ωB97M-V/SMD//B3LYP-D4 run on second transition state in the aqueous cleavage of the Si-F bond of Si(OSiH3)2(OH)-F (a cluster model of fluorinated SiO2) by acid hydrolysis with H3O⁺, 3 further explicit waters, etchant at 1 mol/L, associative path; at this point: Si-F breaks and H transfer finished: Wiberg bond index of the Si–F bond to the leaving group = 0.21, intrinsic atomic orbital partial charge on the central silicon atom = 1.93 e, IAO charge on the leaving F = -0.53 e
r2SCAN+rVV10 run on Si substituting for Co at the coincidence interface of Si-terminated CoSi2(111) with two sheets of graphene, substituting for Co 2.4 Å from the interface plane, one antisite atom per 1.10 nm², matched at 3:7 surface cells, rotated by 10.9°, graphene strained by 0.1% and 0.1% (remark: not checked against measurements; an idealized interface, with no sites tried inside the graphene) finished: segregation energy relative to a substitutional site in bulk CoSi2 (negative = favorable segregation) = -1.33 eV
DD-PBE0 run on F occupying the oxygen site in underdense a-InGaZnO4 (ρ = 4.75 g cm⁻³), O site originally coordinated by Ga (1.80 Å) and two Zn (1.91, 2.10 Å), E_F at the CBM, referenced to ½F2 and ½O2 (remark: a learned potential made the glass; not checked against measurements; one site in one model) finished: energy required to form the defect in charge state +1 = -0.04 eV, energy required to form the defect in charge state -1 = -0.19 eV
transition-state theory on rev-vdW-DF2//r2SCAN+rVV10 run on pristine Ru(0001), reaction Mo(MeCp)(CO)2(NO) → Mo(MeCp)(CO)2* + NO* (Mo(MeCp)(CO)2(NO) = dicarbonyl(methylcyclopentadienyl)(nitrosyl)molybdenum), 1.01 nm² slab cell, gas phase at 10 Pa (remark: this method missed its lab check on sticking probabilities; with estimated vibrations) finished: log10 of the surface reaction rate constant relative to the adsorbed state, k in s⁻¹, T = 250 °C = 7.5
PBEsol on r2SCAN+rVV10 geometries run on substitutional Sc on the Al site with a paired N vacancy at the 180° domain boundary on the (10-10) plane in wurtzite AlN, IDB* zigzag inversion boundary, net charge +1 on the defect, crystal coordinates (0.333, 0.667, 0) and (0.667, 0.333, 0) in the non-polar parent cell, defect density on the wall 1 per 93 Å², wall moving as a whole flat front (remark: not checked against measurements; uncorrected for its images' field, which can attract the wall) finished: activation energy for the domain wall to step through the defect (easier direction) = 2.112 eV, harder-direction activation barrier for a domain-wall step across the defect = 2.188 eV, overall energy barrier for the domain wall to pass the defect, easier direction = 3.113 eV, highest overall energy barrier for domain-wall motion past the defect in the harder direction = 3.128 eV
r2SCAN on r2SCAN+rVV10 geometries run on Si2N2O (amorphous), reaction Si-N + H2 → Si-H + H-N of one molecule with one Si-N bond, at one 1.88 Å bond selected for low transition-state and product energies, attacked Si coordinated by 4 N, leaving N by 3 Si, Si–N–Si angles of 89° and 156° to the breaking bond (remark: the same calculation in r2SCAN+rVV10 missed its lab check on reaction energies; a learned potential made the glass) finished: energy of the product minus that of the free molecule plus the empty glass = -0.65 eV
r2SCAN+rVV10 run on initially clean Ge(100)-p(2×2) with buckled dimers after adsorption of 15.6 F atoms per nm², simulation cell with a 1.28 nm² cross-section parallel to the surface (remark: a rebuilt layer, which a real surface needn't reach) finished: number of broken back bonds per cell = 8
DFT (PBEsol) run on B-substituted polar orthorhombic HfO2 with B on 6.25% of cation sites and 1.56% of the O sites vacant to compensate it, zero pressure, single Hf30B2O63 SQS realization, uniform (no nucleation or domain walls) switching via Pbcm with through-plane O displacement past the cations (remark: not checked against measurements) finished: energy barrier to polarisation reversal, ΔE_b = 216.8 meV per formula unit, energy of the polarization-reversed state with respect to the starting state, for a fixed dopant arrangement = 18.5 meV per formula unit, ½ΔP on switching, c-axis component = 72.6 μC/cm2
LAK on r2SCAN geometries run on amorphous In-Ga-Zn oxide (In:Ga:Zn = 1:3:2), O atom (neighbours Ga at 1.84 Å (which has 3 O), Ga at 2.04 Å (4 O), Zn at 2.11 Å (5 O), In at 2.34 Å (5 O); 2.87 Å from the defect) at an O vacancy (charge +1; the missing O was bonded to 2 Ga and 1 Zn; nearest metals Ga at 1.8 Å, Ga at 1.8 Å, Zn at 2.1 Å, Ga at 2.9 Å and Zn at 3.5 Å) (remark: not checked against measurements; a learned potential made the glass; this form is never the stable one in HSE06) finished: isotropic component of the ¹⁷O hyperfine tensor = -36.1 MHz, principal ¹⁷O hyperfine coupling constant of smallest magnitude = -24.1 MHz, principal value of A(¹⁷O) with the second-largest magnitude = -24.6 MHz, largest-magnitude principal value of the ¹⁷O hyperfine tensor = -59.7 MHz
scalar-relativistic r2SCAN run on isolated neutral Mn–Hg atom pair, head-on impact, CM-frame energies, lowest electronic state obtained (remark: not checked against measurements) finished: distance of closest approach at 1 eV = 2.250 Å, distance of closest approach at 3 eV = 2.007 Å, distance of closest approach at 10 eV = 1.713 Å, distance of closest approach at 30 eV = 1.436 Å, distance of closest approach at 100 eV = 1.128 Å, distance of closest approach at 300 eV = 0.879 Å
r2SCAN+rVV10 run on wurtzite AlN with Sc on 8.33% of the cation sites, (0001) film at -3% biaxial strain, one quasi-random Al44Sc4N48 cell, uniform polarization reversal through the layered hexagonal structure (remark: not checked against measurements) finished: energy barrier to polarisation reversal, ΔE_b = 645.1 meV per formula unit, energy of the polarization-reversed state with respect to the starting state, for a fixed dopant arrangement = 0.0 meV per formula unit
ωB97M-V/SMD//B3LYP-D4 run on second intermediate in the aqueous cleavage of the Si-O bond of SiF2-O in the ring SiF2O(SiH2O)3 (a cluster model of SiO2) by F⁻, 3 further explicit waters, etchant at 1 mol/L, associative path; at this point: adduct finished: Wiberg bond index of the Si–O bond to the leaving group = 0.54, intrinsic atomic orbital partial charge on the central silicon atom = 1.93 e, IAO charge on the leaving O = -1.01 e